DFT results

HSE12 gives BK3Sb2 [C2/c] a calculated bandgap energy of 1.79 eV.
DFT (PBEsol) predicts that CoFe5Ni [R3m] (+1.5% isotropic strain within the (10-10) plane) (remark: doubtful) has a lattice strain perpendicular to the (10-10) planes of -0.569 %.
hybrid DFT (HSE06) gives Cd3MgS3Se2Zn [Cm] (Cm ordering, 42% unlike pairs) a calculated bandgap energy of 2.15 eV.
OFR2 predicts that Cu5V [Cmmm] has a net magnetic moment μ of 0.39 μB per atom.
revTPSS gives MgPb2Sn2Te5 [R3m] an electron effective mass of 0.19 m0.
hybrid DFT (HSE06) gives Mn2CoMg [F-43m] (remark: not the ground state) a largest atomic spin magnetic moment of 3.933 μB.
r²SCAN+D3(BJ) gives GaS [R-3m] (+1% isotropic strain within the (10-10) plane) an electron effective mass of 0.52 m0.
hybrid DFT (HSE06) gives Al2SSeTe [P1] (P1 ordering, 62% unlike pairs) a median optical transition energy of 6.394 eV.
DFT (PBEsol) gives NV2 [I41/amd] an average volume per atom of 10.5 Å3/atom.
MACE-MPA-0 (machine-learned potential) predicts that Cr7Ga3 [C2/m] has a bulk modulus B of 125 GPa.
rVV10 gives C5H7Cl2N5 [Pnma] (remark: doubtful) a harmonic mean of the directional hole effective masses of 1.792 m0.
SCAN predicts that CuAlS2 [P42/m] has an electron effective mass of 0.58 m0. Experimentally, CuAlS2 (I-42d) has an electron mass of 0.12 m_e (single crystal, exciton reflectivity analysis).
hybrid DFT (HSE06) gives AlInMgTe4 [I-4] an average volume per atom of 34.1 Å3/atom.
PET-OMat-S (machine-learned potential) gives P5SbSr6 [P31m] a lowest zone-centre optic mode frequency (negative when imaginary) of 75.07 cm-1.
DFT (PBEsol) gives Hf3VN [Pm-3m] an average DOS within approximately ±0.2 eV of the Fermi level of 0.759 states/eV per atom, a Hill-averaged shear modulus GH of 103.1 GPa, a Young's modulus (Voigt–Reuss–Hill average) of 259.1 GPa, a stiffness matrix element C11 of 311.6 GPa, a stiffness matrix element C12 of 109.8 GPa and a stiffness matrix element C44 of 104.6 GPa.
DFT (r2SCAN) predicts that CaF6MnZn [P312] has a ΔHf of -3.23 eV/atom.